First-principles data

Task: estimate the PBE0 result for Mg4AsCl5 (space group P-62m).
Answer: calculated energy band gap 4.28 eV

Q: What does MACE-MPA-0 (machine-learned potential) give for VS$_2$ (space group Pa-3, No. 205)?
A: The cell volume per atom is 16.1 A^3/atom.